According to PBEsol, Ga₄Ge₂SeS (I4̄) has an orientationally averaged effective hole mass (harmonic average) of 0.122 mₑ, a G_H of 32.48 GPa, an isotropic Young's modulus in the Voigt–Reuss–Hill (VRH) scheme of 82.82 GPa, an ω_max(Γ) of the simulation cell of 294.5 cm-1, an E_mix (ref. Ga₂GeS and Ga₂GeSe, both I4̄2d) of 2.392 meV/atom and a VRH Poisson's ratio of 0.275. At the PBEsol+D3 level, Te₂SeO₇ (Pmn2₁) shows an orientationally averaged effective hole mass (harmonic average) of 1.499 mₑ. At the rMS-RPBEl level, RbAgS3 (C2/c) shows an orientationally averaged effective hole mass (harmonic average) of 2.717 mₑ. According to GLLB-SC, a two-dimensional (2D) nanosheet of Hf₂ZrS₂Se₄ (C2/m) (1 layer) has an orientationally averaged effective hole mass (harmonic average) of 0.237 mₑ.